Computed values

SiMe3(OMe) adsorbed on bare W(110), coverage 0.88 per nm², intact | RPA@PBEsol//r²SCAN+rVV10 (remark: not checked against measurements) | E_slab+ads − E_slab − E_ads,free -0.66 eV
H2O adsorbed on bare anatase TiO2(101), coverage 0.86 per nm², intact | HSE06-D3//r²SCAN+rVV10 | E_slab+ads − E_slab − E_ads,free -0.92 eV